Relaxed structures from a DFT study of interstitial H near the interface of HfO2 on GaAs(110)

They can include metastable forms and reference structures, such as a clean host or a free molecule. Learned potentials proposed many of the starting structures, and made any amorphous part.

A periodic cell (As96Ga96H9Hf78O156, charge +1), relaxed in HSE06:
435
Lattice="11.3358 12.0234 0 -11.3358 12.0234 0 -0.0142 0.5917 27.5038" pbc="T T T"
As -4.297 12.146 -0.002
Ga -3.114 14.289 0.116
Ga 8.213 14.294 0.106
As -10.079 12.147 0.294
As 1.22 12.155 0.313
As -4.43 16.396 0.272
As 6.891 16.389 0.284
As 1.377 4.095 0.434
Ga -8.481 14.078 0.431
Ga 2.817 14.088 0.441
As 1.304 16.075 0.428
Ga -2.667 10.376 0.489
Ga 8.705 10.383 0.476
Ga -2.854 6.158 0.643
As 7.341 8.324 0.637
Ga -8.67 10.165 0.571
Ga 2.645 10.199 0.585
Ga -2.827 18.186 0.623
As 1.267 8.116 0.716
As -4.015 8.316 0.654
As 1.298 20.112 0.721
Ga 2.625 18.052 0.797
Ga 2.594 6.093 0.949
As -1.513 2.187 2.18
Ga -5.488 12.215 2.204
Ga 5.85 12.229 2.196
As -1.531 14.213 2.202
Ga 0.028 0.239 2.397
As -7.027 10.252 2.375
As 4.306 10.264 2.37
Ga 0.003 12.267 2.419
As -7.035 14.15 2.418
As 4.289 14.151 2.417
Ga -5.672 16.198 2.407
Ga 5.653 16.201 2.415
Ga -0.03 4.103 2.451
Ga -5.646 8.245 2.511
Ga 5.711 8.273 2.506
Ga -0.035 16.121 2.465
As 4.313 18.235 2.505
As -1.39 6.152 2.562
As 4.348 6.231 2.557
As -1.398 10.27 2.562
As -1.389 18.175 2.562
As -1.37 22.285 2.552
Ga -0.108 8.226 2.713
Ga -0.081 20.232 2.703
As 7.082 12.211 4.345
Ga -2.827 14.193 4.314
Ga 8.522 14.196 4.299
As 1.463 4.167 4.403
Ga -8.468 10.251 4.407
Ga 2.864 10.255 4.407
As -9.904 12.248 4.426
As -4.263 12.208 4.356
As 1.425 12.249 4.433
Ga -8.42 14.195 4.448
Ga 2.914 14.194 4.45
As -4.261 16.187 4.419
As 1.459 16.188 4.41
As 7.077 16.181 4.418
Ga -2.868 6.164 4.513
Ga 2.853 6.2 4.525
As -4.237 8.205 4.501
As 7.112 8.218 4.498
Ga -2.851 10.232 4.52
Ga 8.505 10.241 4.508
Ga -2.865 18.192 4.508
Ga 2.855 18.218 4.492
As 1.464 8.224 4.552
As 1.47 20.243 4.556
As -1.408 2.193 6.336
As -1.411 14.216 6.342
Ga 0.026 4.185 6.398
As -7.084 10.217 6.433
As 4.254 10.223 6.429
Ga -5.652 12.206 6.379
Ga 5.692 12.21 6.371
Ga 0.025 16.208 6.401
Ga 5.683 16.201 6.449
Ga 0.022 0.201 6.455
As -1.4 6.19 6.467
As 4.283 6.197 6.506
Ga -5.667 8.212 6.484
Ga 0.013 8.204 6.534
Ga 5.674 8.22 6.48
As -1.395 10.211 6.494
Ga 0.015 12.222 6.46
As -7.066 14.203 6.477
As 4.272 14.201 6.477
Ga -5.655 16.201 6.45
As -1.401 18.214 6.467
As 4.277 18.214 6.489
Ga 0.017 20.226 6.532
As -1.387 22.236 6.49
As 1.459 4.198 8.383
Ga 2.835 10.223 8.449
As -4.223 12.195 8.368
As 7.116 12.195 8.365
Ga -2.823 14.214 8.36
Ga 8.515 14.216 8.354
As 1.458 16.22 8.385
Ga -2.828 6.196 8.465
Ga 2.865 6.2 8.513
As -4.241 8.213 8.477
As 1.447 8.195 8.513
As 7.098 8.216 8.474
Ga -8.502 10.22 8.451
Ga -2.795 10.197 8.509
Ga 8.546 10.199 8.505
As -9.927 12.214 8.492
As 1.407 12.214 8.493
Ga -8.493 14.197 8.478
Ga 2.844 14.196 8.477
As -4.246 16.213 8.454
As 7.09 16.212 8.453
Ga -2.828 18.22 8.464
Ga 2.867 18.221 8.503
As 1.447 20.215 8.514
As -1.359 2.214 10.333
Ga -5.661 12.197 10.345
Ga 5.676 12.199 10.343
As -1.36 14.238 10.337
Ga 0.063 4.209 10.37
Ga -5.707 16.207 10.446
Ga 0.063 16.232 10.37
Ga 5.629 16.208 10.445
As -1.404 6.183 10.455
As 4.265 6.218 10.531
Ga -5.687 8.243 10.462
Ga 0.053 8.153 10.532
Ga 5.65 8.245 10.459
As -7.136 10.227 10.473
As -1.34 10.17 10.514
As 4.201 10.228 10.471
Ga 0.02 12.217 10.548
As -7.096 14.186 10.488
As 4.241 14.186 10.487
As -1.406 18.205 10.456
As 4.262 18.24 10.528
Ga 0.053 20.173 10.533
As -1.339 22.192 10.513
Ga 0.021 24.24 10.546
As -4.051 12.191 12.205
As 7.285 12.191 12.205
Ga 8.496 14.309 12.25
As 1.527 4.178 12.332
Ga -2.843 14.311 12.254
As 1.527 16.199 12.332
Ga -2.95 6.221 12.361
As -4.311 16.226 12.445
As 7.029 16.225 12.442
Ga -2.952 18.244 12.362
As -4.31 8.237 12.464
As 7.024 8.237 12.463
Ga -2.764 10.125 12.503
Ga 8.572 10.125 12.502
Ga -8.6 10.214 12.496
Ga 2.738 10.216 12.495
As 1.457 8.121 12.568
As -9.971 12.237 12.641
As 1.367 12.238 12.641
Ga -8.429 14.16 12.586
Ga 2.911 14.159 12.587
As 1.455 20.142 12.572
Ga 2.972 6.151 12.655
Ga 2.972 18.173 12.656
Ga -5.658 12.107 13.927
Ga 5.682 12.105 13.932
As -1.318 2.342 14.2
Ga -0.005 4.498 14.154
As -1.317 14.366 14.202
Ga -0.007 16.525 14.152
As -1.658 6.246 14.406
Ga -0.149 8.2 14.419
As -7.177 10.239 14.408
As 4.159 10.24 14.41
As -1.663 18.269 14.409
Ga -0.155 20.225 14.421
Ga -5.688 8.255 14.517
Ga 5.644 8.253 14.516
Ga -5.649 16.19 14.533
Ga 5.697 16.187 14.531
Ga -0.206 12.233 14.622
Ga 11.128 12.235 14.624
As -6.99 14.088 14.565
As 4.351 14.088 14.566
As -1.534 10.197 14.682
As -1.539 22.223 14.684
As 4.289 6.191 14.761
As 4.299 18.212 14.758
H -2.363 14.421 15.297
H 8.971 14.424 15.292
O 1.153 17.075 15.439
O 1.146 5.042 15.453
O -4.865 11.692 15.601
O 6.473 11.688 15.607
H -4.736 8.478 15.741
H 6.6 8.47 15.738
O -4.324 16.16 15.969
O 7.023 16.155 15.964
O 0.412 8.024 16.317
O 0.406 20.05 16.319
O 0.088 0.74 16.513
O 0.087 12.762 16.509
Hf -6.964 11.947 16.61
Hf 4.374 11.946 16.614
Hf -3.001 5.615 16.732
Hf -3.011 17.641 16.733
Hf 1.582 6.262 16.822
Hf 1.579 18.29 16.817
O -2.664 7.892 17.213
O -2.674 19.917 17.215
O -2.269 3.82 17.309
Hf -1.094 9.066 17.328
O -2.279 15.844 17.308
Hf -1.098 21.092 17.329
O -4.793 6.305 17.439
Hf -4.106 11.616 17.381
Hf 7.232 11.618 17.388
O -8.601 10.773 17.48
O 2.735 10.773 17.49
O -8.25 13.233 17.47
O -5.473 13.228 17.47
O 3.086 13.234 17.465
O 5.863 13.225 17.476
O -4.802 18.333 17.451
Hf -0.942 2.334 17.637
Hf -0.943 14.361 17.631
Hf -4.409 14.896 17.627
Hf 6.93 14.896 17.623
O 3.247 19.527 17.634
O 2.905 4.929 17.711
O 3.253 7.502 17.65
O -2.795 13.337 17.697
O 8.537 13.337 17.693
O 2.903 16.955 17.703
O -5.966 10.527 17.774
O 5.369 10.524 17.779
O -2.362 10.655 17.799
O 8.972 10.654 17.818
O -6.234 15.82 17.879
O 5.102 15.816 17.865
Hf 4.643 5.95 18.029
Hf 4.646 17.978 18.005
O 0.268 5.569 18.073
Hf -10.031 12.215 18.057
Hf 1.306 12.222 18.054
O 0.259 17.589 18.058
O 1.087 2.478 18.21
O 1.088 14.502 18.201
Hf -8.119 15.058 18.388
Hf 3.215 15.063 18.379
Hf -7.633 9.315 18.471
Hf 3.707 9.317 18.479
O -2.601 5.958 18.738
O 0.041 10.449 18.69
O -2.61 17.976 18.742
O 0.05 22.46 18.686
Hf -3.901 7.57 18.924
Hf -3.898 19.595 18.93
O -0.512 0.95 19.128
O -0.694 7.96 19.068
O -0.509 12.981 19.123
O -0.717 19.976 19.066
O -6.049 7.765 19.231
O 5.289 7.757 19.258
O -4.067 11.786 19.484
O 7.265 11.789 19.496
Hf -0.777 5.95 19.648
Hf -1.99 11.703 19.571
Hf 9.343 11.701 19.593
Hf -0.779 17.963 19.64
O -0.908 3.475 19.678
O -4.184 15.248 19.668
O 7.164 15.249 19.661
O -0.909 15.503 19.666
O 2.151 9.099 19.876
O -3.643 9.273 19.88
O 7.681 9.272 19.895
O 2.149 21.115 19.863
O -9.392 12.716 19.983
O 1.943 12.717 19.983
O 4.346 14.176 20.047
O 2.257 15.786 20.046
O -6.433 17.259 20.016
O 4.916 17.264 19.984
O 2.262 3.763 20.057
O -6.989 14.177 20.056
O -7.128 10.37 20.214
O 4.223 10.351 20.229
Hf 0.726 2.422 20.426
Hf 0.162 9.185 20.381
Hf 0.726 14.448 20.423
Hf 0.157 21.19 20.376
Hf -5.049 10.479 20.637
Hf 6.292 10.487 20.656
O -4.081 6.82 20.824
O -4.072 18.847 20.837
Hf -2.55 3.398 20.925
O -2.388 13.281 20.949
Hf -2.552 15.419 20.912
O 8.948 13.279 20.969
Hf -5.802 15.481 20.987
Hf 5.536 15.488 20.963
O 0.676 6.366 21.072
O -1.213 10.629 21.099
O 0.67 18.411 21.05
O -1.219 22.622 21.092
O -1.928 5.291 21.229
Hf -7.831 12.608 21.233
Hf 3.502 12.625 21.237
O -1.918 17.307 21.23
Hf 5.265 18.838 21.247
Hf 5.275 6.82 21.256
O 3.293 19.096 21.45
O 3.301 7.072 21.469
Hf 2.284 5.156 21.575
O -5.901 12.102 21.608
O 5.427 12.106 21.624
Hf 2.272 17.194 21.56
O -1.269 8.056 21.685
Hf 3.122 9.167 21.747
O -1.306 20.057 21.705
Hf 3.12 21.19 21.736
O -6.051 8.833 21.878
O 5.288 8.832 21.928
O 0.17 1.277 22.071
O 0.924 3.682 22.126
O 0.184 13.307 22.078
O 0.913 15.714 22.11
O -4.099 16.347 22.121
O 7.224 16.357 22.116
O 1.142 8.919 22.243
O 4.11 16.297 22.242
O 1.136 20.946 22.227
O -3.806 10.839 22.338
O 7.536 10.857 22.349
O -7.221 16.286 22.294
Hf -3.161 6.255 22.576
O -8.275 11.06 22.558
O 3.06 11.069 22.566
O -8.425 13.87 22.602
O 2.913 13.873 22.61
Hf -3.13 18.284 22.574
Hf -2.14 9.575 22.744
O -5.393 14.327 22.717
O 5.942 14.34 22.711
O -2.016 2.984 22.849
Hf -1.647 12.898 22.825
O -1.999 14.991 22.829
Hf -2.148 21.595 22.759
Hf 9.671 12.917 22.859
Hf 0.201 7.239 23.058
Hf 0.206 19.274 23.067
O -5.458 6.511 23.173
O -5.439 18.524 23.188
O -3.588 8.263 23.335
O 1.79 5.9 23.399
Hf -5.066 12.26 23.397
Hf 6.273 12.265 23.41
O 1.784 17.919 23.382
O -3.612 20.3 23.396
O -1.341 6.049 23.619
O -1.327 18.076 23.631
Hf 0.977 2.36 23.722
Hf 0.953 14.442 23.741
O -1.315 11.139 23.806
O -1.305 23.165 23.799
Hf -5.528 8.646 23.906
Hf 5.776 8.632 23.946
O 3.504 8.839 23.959
O -7.806 8.853 23.952
O -3.402 13.137 24.024
O 7.921 13.159 24.044
Hf -7.102 15.029 23.984
Hf 4.235 15.076 23.958
Hf -3.692 15.169 23.996
Hf 7.598 15.202 24.001
O -1.085 8.582 24.189
O -1.077 20.623 24.19
O -5.791 10.6 24.302
O 5.536 10.592 24.309
O -3.521 5.32 24.476
Hf 3.416 11.454 24.537
O -6.734 12.963 24.49
O 4.625 13 24.506
O -3.479 17.314 24.461
O -0.605 1.439 24.598
Hf -7.907 11.357 24.55
O -0.634 13.477 24.592
O -9.608 12.422 24.659
O 1.689 12.441 24.683
O 2.421 3.215 24.822
O 2.434 15.242 24.829
O 4.013 17.069 24.782
O 0.192 4.234 24.919
O 4.012 5.039 24.898
O 0.196 16.239 24.89
O -5.386 15.54 24.994
O 5.928 15.568 25.011
Hf -5.451 17.629 25.141
O 0.896 7.274 25.212
Hf 5.822 17.708 25.192
O 0.888 19.3 25.172
Hf 2.002 5.205 25.277
O 0.882 9.894 25.319
Hf 2.041 17.274 25.285
O 0.961 21.892 25.337
Hf -1.532 5.089 25.377
Hf -0.08 11.708 25.416
Hf -1.497 17.104 25.387
Hf -0.027 23.685 25.395
O 5.543 7.532 25.595
O -5.64 7.623 25.555
Hf 2.439 8.67 25.628
Hf 2.552 20.56 25.68
O -2.519 3.374 25.784
O -2.504 15.388 25.788
Hf -0.662 8.569 26.096
Hf -0.597 20.596 26.091
H 4.192 7.067 26.347
O -7.917 10.314 26.314
O 3.36 10.385 26.285
O 3.115 18.789 26.422
O 3.219 6.932 26.513
O -1.622 6.777 26.57
O -1.361 10.431 26.603
O -1.597 18.807 26.567
O -1.32 22.455 26.6
H -7.44 14.65 26.771
H 3.866 14.64 26.792
H 6.43 8.903 26.942
H -4.926 8.856 26.96
As 7.038 12.731 27.499

A periodic cell (As96Ga96H9Hf78O156, net moment 1 μB), relaxed in HSE06:
435
Lattice="11.3358 12.0234 0 -11.3358 12.0234 0 -0.0142 0.5917 27.5038" pbc="T T T"
As 7.054 12.132 -0.001
Ga -3.042 14.202 0.092
Ga 8.213 14.29 0.103
As -10.081 12.124 0.305
As 1.255 12.119 0.308
As 6.9 16.388 0.283
As 1.346 4.03 0.426
Ga -8.493 14.062 0.429
Ga 2.838 14.059 0.437
As 1.335 16.055 0.436
As -4.327 16.335 0.403
Ga -2.63 10.346 0.484
Ga 8.704 10.375 0.476
Ga -2.823 6.145 0.632
Ga -8.673 10.148 0.572
Ga 2.663 10.14 0.569
Ga -2.793 18.231 0.641
As 1.305 8.059 0.714
As -3.993 8.296 0.655
As 7.335 8.323 0.656
As 1.291 20.097 0.72
Ga 2.663 6.009 0.77
Ga 2.632 18.047 0.796
As -1.514 2.171 2.187
Ga -5.476 12.198 2.205
Ga 5.855 12.202 2.2
As -1.496 14.178 2.212
Ga 0.024 0.223 2.402
Ga -0.01 4.076 2.45
As -7.018 10.235 2.37
As 4.317 10.234 2.37
Ga 0.042 12.228 2.416
As -7.029 14.126 2.42
As 4.305 14.134 2.417
Ga 5.665 16.189 2.411
As 4.339 6.194 2.496
Ga -5.629 8.231 2.506
Ga 5.707 8.232 2.514
Ga -0.011 16.098 2.459
Ga -5.668 16.173 2.488
As 4.325 18.225 2.502
As -1.371 6.125 2.562
As -1.363 10.234 2.558
As -1.363 18.155 2.581
As -1.371 22.267 2.556
Ga -0.068 8.184 2.697
Ga -0.069 20.224 2.711
Ga -2.805 14.163 4.318
Ga 8.526 14.178 4.3
As 1.475 4.146 4.405
Ga -8.454 10.239 4.405
Ga 2.884 10.229 4.406
As -9.899 12.23 4.429
As -4.245 12.183 4.355
As 1.449 12.225 4.439
As 7.088 12.191 4.351
Ga -8.409 14.174 4.449
Ga 2.93 14.177 4.448
As 1.474 16.171 4.412
As 7.085 16.167 4.419
Ga -2.853 6.146 4.505
Ga 2.871 6.175 4.482
As -4.221 8.188 4.498
As 7.115 8.193 4.504
Ga -2.825 10.209 4.51
Ga 8.506 10.219 4.51
As -4.232 16.161 4.462
Ga -2.851 18.177 4.519
Ga 2.867 18.204 4.488
As 1.483 8.2 4.553
As 1.484 20.231 4.561
As -1.401 2.179 6.337
As -1.393 14.198 6.347
Ga 0.039 4.169 6.396
As -7.071 10.205 6.433
As 4.266 10.203 6.434
Ga -5.635 12.191 6.378
Ga 5.7 12.192 6.375
Ga 0.04 16.193 6.403
Ga 5.693 16.188 6.448
Ga 0.028 0.186 6.456
As -1.389 6.174 6.465
As 4.289 6.177 6.486
Ga -5.653 8.199 6.48
Ga 0.029 8.185 6.53
Ga 5.683 8.198 6.485
As -1.378 10.193 6.492
Ga 0.033 12.203 6.461
As -7.054 14.184 6.48
As 4.283 14.187 6.478
Ga -5.645 16.185 6.472
As -1.385 18.201 6.474
As 4.288 18.202 6.488
Ga 0.029 20.215 6.536
As -1.381 22.22 6.491
As 1.468 4.185 8.383
Ga -8.491 10.211 8.45
As -4.21 12.182 8.37
As 7.124 12.184 8.368
Ga -2.81 14.202 8.362
Ga 8.524 14.204 8.355
As 1.469 16.209 8.388
Ga -2.817 6.184 8.463
Ga 2.877 6.187 8.5
As -4.231 8.202 8.475
As 1.456 8.181 8.514
As 7.106 8.202 8.479
Ga -2.781 10.184 8.505
Ga 2.846 10.208 8.45
Ga 8.553 10.187 8.506
As -9.92 12.202 8.493
As 1.419 12.2 8.497
Ga -8.483 14.184 8.477
Ga 2.855 14.184 8.476
As -4.234 16.2 8.469
As 7.099 16.201 8.454
Ga -2.816 18.208 8.47
Ga 2.878 18.212 8.502
As 1.457 20.206 8.518
As -1.351 2.206 10.334
Ga -5.652 12.19 10.346
Ga 5.684 12.19 10.345
As -1.349 14.229 10.339
Ga 0.072 4.201 10.369
Ga 0.073 16.225 10.374
Ga 5.636 16.2 10.445
As -1.397 6.174 10.455
As 4.269 6.21 10.527
Ga 0.062 8.143 10.534
Ga -5.679 8.236 10.458
Ga 5.656 8.235 10.46
As -7.128 10.22 10.474
As -1.331 10.161 10.514
As 4.208 10.219 10.475
As -7.089 14.178 10.489
As 4.247 14.178 10.488
Ga -5.701 16.2 10.454
As -1.395 18.199 10.46
As 4.27 18.234 10.528
Ga 0.063 20.168 10.537
As -1.331 22.185 10.513
Ga 0.029 24.232 10.548
Ga 0.03 12.207 10.551
As -4.045 12.188 12.206
As 7.291 12.188 12.205
As 1.533 4.173 12.332
Ga -2.833 14.306 12.255
Ga 8.503 14.306 12.251
As 1.534 16.197 12.336
Ga -2.946 6.216 12.359
As -4.301 16.22 12.448
As 7.033 16.219 12.442
Ga -2.945 18.24 12.364
As -4.304 8.234 12.459
As 7.032 8.233 12.461
Ga -2.759 10.123 12.501
Ga 8.578 10.123 12.501
Ga -8.592 10.211 12.499
Ga 2.743 10.21 12.499
As 1.459 8.116 12.574
As -9.967 12.233 12.646
As 1.369 12.233 12.648
Ga -8.423 14.154 12.587
Ga 2.913 14.154 12.586
As 1.461 20.141 12.576
Ga 2.978 6.147 12.657
Ga 2.98 18.171 12.657
Ga -5.648 12.104 13.934
Ga 5.686 12.104 13.931
As -1.311 2.348 14.2
Ga -0.001 4.507 14.151
As -1.312 14.372 14.203
Ga -0.001 16.529 14.156
As -1.661 6.247 14.407
Ga -0.154 8.204 14.423
As -7.169 10.238 14.411
As 4.167 10.237 14.41
As -1.66 18.271 14.411
Ga -0.153 20.226 14.424
Ga -5.683 8.251 14.512
Ga 5.654 8.252 14.514
Ga -5.638 16.187 14.536
Ga 5.695 16.187 14.53
Ga -0.209 12.239 14.634
Ga 11.126 12.237 14.63
As -6.982 14.086 14.563
As 4.352 14.086 14.561
As -1.538 10.203 14.681
As -1.538 22.224 14.68
As 4.303 6.189 14.756
As 4.302 18.211 14.757
H -2.355 14.433 15.299
H 8.98 14.431 15.295
O 1.16 5.068 15.432
O 1.155 17.087 15.444
O -4.856 11.694 15.605
O 6.478 11.696 15.601
H -4.725 8.473 15.73
H 6.611 8.474 15.732
O -4.319 16.158 15.968
O 7.013 16.158 15.964
O 0.398 8.033 16.317
O 0.399 20.054 16.319
O 0.077 0.741 16.512
O 0.077 12.768 16.517
Hf -6.97 11.953 16.618
Hf 4.363 11.954 16.616
Hf -3.016 5.625 16.734
Hf -3.012 17.651 16.74
Hf 1.564 6.272 16.826
Hf 1.559 18.294 16.836
O -2.683 7.907 17.212
O -2.679 19.925 17.216
O -2.284 3.829 17.309
Hf -1.106 9.08 17.331
O -2.281 15.853 17.315
Hf -1.105 21.101 17.334
O -4.81 6.311 17.436
Hf -4.112 11.623 17.391
Hf 7.222 11.622 17.388
O -4.807 18.334 17.437
O -8.603 10.779 17.481
O 2.731 10.781 17.479
O -8.262 13.239 17.464
O -5.482 13.231 17.472
O 3.073 13.241 17.467
O 5.852 13.231 17.469
Hf -0.954 2.344 17.643
O 3.231 7.508 17.63
Hf -4.416 14.903 17.631
Hf 6.916 14.902 17.627
O 3.231 19.53 17.633
O 2.89 4.937 17.706
O -2.809 13.347 17.702
O 8.525 13.347 17.698
Hf -0.953 14.369 17.651
O 2.886 16.959 17.716
O -5.971 10.531 17.773
O 5.363 10.532 17.77
O -2.365 10.671 17.822
O 8.969 10.669 17.815
O -6.247 15.82 17.864
O 5.086 15.821 17.863
Hf 4.634 5.96 18.009
Hf 4.631 17.98 18.011
O 0.235 5.563 18.05
Hf -10.043 12.217 18.059
Hf 1.293 12.217 18.063
O 0.232 17.587 18.065
O 1.073 2.479 18.203
O 1.073 14.506 18.212
Hf -8.136 15.065 18.383
Hf 3.2 15.064 18.39
Hf -7.638 9.317 18.475
Hf 3.698 9.318 18.473
O -2.623 5.967 18.735
O 0.06 10.44 18.671
O -2.622 17.99 18.743
O 0.057 22.465 18.671
Hf -3.92 7.582 18.923
Hf -3.922 19.605 18.93
O -0.716 7.96 19.056
O -0.526 12.981 19.136
O 10.809 12.979 19.128
O -0.707 19.985 19.06
O -6.067 7.765 19.229
O 5.271 7.774 19.221
O -4.087 11.807 19.495
O 7.248 11.803 19.49
Hf -0.796 5.95 19.639
Hf -2.018 11.725 19.604
Hf 9.319 11.721 19.596
O -0.925 3.479 19.673
O -4.182 15.258 19.667
O 7.149 15.256 19.664
O -0.925 15.505 19.687
Hf -0.799 17.977 19.654
O 2.148 9.095 19.861
O -3.676 9.287 19.876
O 7.672 9.288 19.878
O 2.15 21.118 19.865
O 2.238 3.769 20.043
O -9.407 12.72 19.985
O 1.927 12.72 19.989
O -7.007 14.184 20.044
O 4.332 14.182 20.047
O -6.426 17.272 19.981
O 4.903 17.267 19.988
O 2.242 15.788 20.056
O -7.132 10.376 20.217
O 4.198 10.384 20.212
Hf 0.712 2.427 20.432
Hf 0.156 9.176 20.37
Hf 0.712 14.45 20.441
Hf 0.158 21.206 20.373
Hf -5.065 10.497 20.654
Hf 6.271 10.492 20.65
O -4.095 6.83 20.822
O -4.097 18.855 20.826
Hf -2.565 3.408 20.929
Hf -2.567 15.437 20.941
O 0.657 6.395 21.038
O -2.405 13.294 20.986
O 8.933 13.292 20.975
Hf -5.819 15.496 20.963
Hf 5.52 15.491 20.972
O -1.221 10.613 21.079
O 0.661 18.405 21.055
O -1.215 22.647 21.081
O -1.942 5.3 21.224
Hf -7.851 12.629 21.245
Hf 3.488 12.624 21.243
O -1.95 17.329 21.237
Hf 5.25 6.82 21.259
Hf 5.254 18.842 21.251
O 3.278 7.08 21.442
O 3.284 19.101 21.452
Hf 2.258 5.177 21.555
O -5.919 12.126 21.615
O 5.419 12.118 21.614
Hf 2.263 17.194 21.569
O -1.292 8.063 21.681
Hf -8.22 9.174 21.742
Hf 3.116 9.176 21.738
O -1.275 20.094 21.676
O -6.056 8.839 21.88
O 5.278 8.844 21.869
O 0.156 1.298 22.084
O 0.895 3.7 22.111
O 0.149 13.324 22.093
O 0.899 15.722 22.124
O -4.136 16.367 22.122
O 7.21 16.364 22.115
O 1.132 8.93 22.226
O -7.246 16.301 22.227
O 1.138 20.949 22.23
O -3.816 10.861 22.345
O 7.528 10.863 22.338
O 4.099 16.301 22.251
Hf -3.172 6.269 22.578
O -8.283 11.071 22.564
O 3.049 11.071 22.563
O -8.451 13.898 22.594
O 2.889 13.891 22.598
Hf -3.194 18.29 22.596
Hf -2.148 9.591 22.739
O 5.924 14.348 22.716
O -5.418 14.359 22.724
Hf -2.142 21.613 22.735
O -2.028 3 22.854
Hf -1.682 12.944 22.883
Hf 9.664 12.933 22.867
O -2.04 15.03 22.869
Hf 0.185 7.259 23.053
Hf 0.187 19.277 23.057
O -5.469 6.518 23.175
O -5.478 18.557 23.17
O -3.601 8.277 23.329
O -3.593 20.302 23.324
O 1.757 5.905 23.368
Hf -5.088 12.284 23.41
Hf 6.256 12.275 23.405
O 1.771 17.928 23.384
O -1.361 6.068 23.615
O -1.37 18.1 23.625
Hf 0.95 2.419 23.742
Hf 0.952 14.435 23.749
O -1.318 11.158 23.8
O -1.31 23.178 23.797
Hf 5.804 8.64 23.909
Hf -5.537 8.657 23.911
O -7.809 8.846 23.947
O 3.528 8.841 23.94
O 7.906 13.168 24.045
Hf -7.121 15.08 23.96
Hf 4.218 15.066 23.968
Hf -3.77 15.224 24.017
Hf 7.587 15.211 24.007
O -3.441 13.177 24.055
O -1.096 8.611 24.181
O -1.086 20.636 24.177
O -5.803 10.611 24.303
O 5.531 10.606 24.291
O -3.534 5.325 24.476
O -6.753 12.98 24.488
O 4.592 12.981 24.491
O -3.541 17.343 24.495
O -0.62 1.453 24.61
Hf -7.923 11.382 24.556
Hf 3.42 11.383 24.552
O -0.621 13.478 24.621
O 3.988 5.053 24.723
O -9.622 12.436 24.668
O 1.714 12.435 24.671
O 2.419 3.218 24.845
O 2.417 15.248 24.842
O 3.999 17.069 24.788
O 0.178 4.235 24.889
O 0.172 16.267 24.901
O 5.913 15.567 25.017
O -5.437 15.557 25.05
O 0.866 7.287 25.155
Hf 5.809 17.711 25.19
O 0.876 19.312 25.166
Hf 2.032 5.258 25.268
O 0.943 9.875 25.332
Hf 2.022 17.281 25.286
Hf -5.552 17.697 25.273
O 0.953 21.901 25.339
Hf -1.526 5.091 25.366
Hf -0.037 11.671 25.398
Hf -1.536 17.12 25.375
Hf -0.034 23.702 25.395
O -5.647 7.627 25.557
O 5.74 7.638 25.567
Hf 2.532 8.549 25.654
Hf 2.544 20.566 25.669
O -2.527 3.38 25.784
O -2.523 15.397 25.797
Hf -0.61 8.569 26.08
Hf -0.603 20.607 26.076
O -7.924 10.315 26.312
O 3.408 10.317 26.304
O 3.094 6.782 26.387
O 3.103 18.797 26.42
O -1.599 6.776 26.567
O -1.327 10.427 26.602
O -1.605 18.817 26.569
O -1.328 22.459 26.597
H -7.438 14.606 26.79
H 3.887 14.628 26.788
H -4.902 8.839 26.96
H 6.434 8.821 26.957
H -6.039 17.409 27.179
As -4.292 12.692 27.501
